With PET-OMAD-S (machine-learned potential), we obtain for a neutral bismuth-site vacancy (VBi) (next to 4 Bi, 4 Ca and 4 Sn) in orthorhombic Bi2Sn2Ca (space group #63) (30-atom simulation cell, with respect to the elemental phases) (remark: doubtful: it relaxed to a cell whose proportions differ from the given one's by over 8%) a defect formation energy of 0.81 eV.
Calculations on monoclinic Hf5CN4 (space group #12) with DFT-PBEsol yield a lowest optical phonon at the zone centre (negative if imaginary) of 116.6 cm⁻¹.